Computed values

When V3CrPt12 (space group P4/mmm) is calculated with DFT (r2SCAN), the field gradient Vzz (Cr) is -1.09 ×10²¹ V/m², the field gradient's asymmetry (Cr) is 0.00, the quadrupole coupling size (Cr) is 3.95 MHz and the highest NQR line (Cr) is 1.98 MHz.
When Pd6Au5As (space group Immm) is calculated with hybrid DFT (HSE06), the computed band gap with spin-orbit coupling is 0.00 eV.
We ran DFT (r2SCAN) on ScMgCo4B4 (space group P4/mmm) and found that its plasma frequency is 3.54 eV, its rms Fermi velocity is 3.14 ×10⁵ m/s, its resistivity times mean free path is 13.7 ×10⁻¹⁶ Ω m², its lowest plasma frequency is 3.48 eV, its highest plasma frequency is 3.65 eV and its resistivity times mean free path along best axis is 13.2 ×10⁻¹⁶ Ω m².
When C22H16N2 (space group P-1) is calculated with r2SCAN+rVV10, the bulk modulus is 14 GPa.
When Fr2BaZn3F12 (space group R-3m) is calculated with DFT (r2SCAN), the sizes of spin moments (with spin-orbit coupling, Zn) is 0.22 μB and the net spin moment (with spin-orbit coupling) is 1.98 μB per formula unit.
We ran DFT (r2SCAN) on BeTe (space group R-3m) and found that its r2SCAN gap without the coupling is 2.23 eV. In experiments on BeTe (F-43m), the band gap is 2.8 eV.
We ran r2SCAN+rVV10 on C3H10Cl2N2O4 (space group P-1) and found that its elastic constant (C24) is 1.9 GPa, its elastic constant (C25) is -0.1 GPa, its elastic constant (C26) is -0.5 GPa, its elastic constant (C34) is 2.2 GPa, its elastic constant (C35) is 0.4 GPa and its elastic constant (C36) is -0.4 GPa.
When C12H13NO3S (space group P21) is calculated with r2SCAN+rVV10, the nearest neighbours (H–N) is 1.02 Å, the nearest neighbours (C–H) is 1.08 Å, the nearest neighbours (C–O) is 1.21 Å, the nearest neighbours (C–C) is 1.39 Å and the nearest neighbours (C–S) is 1.77 Å.